We ran r2SCAN+rVV10 on a wurtzite-phase AlN (0001) layer between two grounded Ru (0001) contacts (8 cation planes thick, hcp Ru strained to fit the film, abrupt single-domain model, with 2/3 N added for each outermost cation at its top interface, polarized away from the top interface) (remark: not checked against measurements) and found that its out-of-plane polarization in the film's middle as a share of the bulk's is 103 %.

We ran r2SCAN+rVV10 on a shorted capacitor of tetragonal (P4mm) PbZr0.5Ti0.5O3 (001) between V(001) electrodes (16 cation planes thick, ending in (Zr,Ti)O2 below and PbO above, ordered alloy, bcc V strained to fit the film, single domain, polarized away from the top interface) (remark: not checked against measurements; the electrode is strained by up to 5.3%; an interface reacted; carriers spilled into the film in r2SCAN+rVV10, so barriers and fields reflect a pinned band edge, not the interface) and found that its out-of-plane polarization in the film's middle as a share of the bulk's is 85 %.

When a shorted capacitor of polar (Pca21) Hf0.5Zr0.5O2 (001) between O-ended RuO2(100) electrodes (8 cation planes thick, ordered alloy, rutile RuO2 strained to fit the film, abrupt single-domain model, polarization counted from cubic fluorite, with 1/2 O removed and 1/2 F added for each outermost cation at its top interface, polarized toward the top interface) is calculated with r2SCAN+rVV10 (remark: not checked against measurements; an electrode reconstructed), the out-of-plane polarization in the film's middle as a share of the bulk's is 71 %.

When a tetragonal P4mm PbZr0.5Ti0.5O3(001) slab between two TiC(001) contacts held at the same potential (17 cation planes thick, ending in PbO, ordered alloy, rock-salt TiC strained to fit the film, abrupt single-domain model) is calculated with r2SCAN+rVV10 (remark: not checked against measurements; the electrode is strained by up to 7.7%; a band edge is near the Fermi level in r2SCAN+rVV10, so carriers may spill into the film), the out-of-plane polarization in the film's middle as a share of the bulk's is 88 %.

We ran r2SCAN+rVV10 on a polar orthorhombic HfO2(111) thin film (space group Pca2_1) with silver (111) top and bottom electrodes shorted together (film: 6 cation layers, single domain, electrodes: FCC Ag strained to film, interfaces: abrupt, polarization reference: cubic fluorite) (remark: not checked against measurements; the electrode is strained by up to 7.0%; an electrode reconstructed) and found that its out-of-plane polarization in the film's middle as a share of the bulk's is 82 %.

When a shorted capacitor of polar (Pca21) ZrO2 (111) between Ru(0001) electrodes (8 cation planes thick, hcp Ru strained to fit the film, abrupt single-domain model, polarization counted from cubic fluorite) is calculated with r2SCAN+rVV10 (remark: not checked against measurements), the out-of-plane polarization in the film's middle as a share of the bulk's is 109 %.

When a shorted capacitor of wurtzite Al0.86Sc0.14N (0001) between V-ended VN(111) electrodes (8 cation planes thick, ordered alloy with zigzag chains of the rarer cation, rock-salt VN strained to fit the film, abrupt single-domain model) is calculated with r2SCAN+rVV10 (remark: not checked against measurements), the out-of-plane polarization in the film's middle as a share of the bulk's is 103 %.

When a short-circuited W(110)/wurtzite Al0.67Sc0.33N(0001)/W(110) capacitor (thickness 10 cation layers, zigzag-chain ordering of the minority cation, bcc-W strained to the film's in-plane lattice, single domain, abrupt interfaces) is calculated with r2SCAN+rVV10 (remark: not checked against measurements), the out-of-plane polarization in the film's middle as a share of the bulk's is 102 %.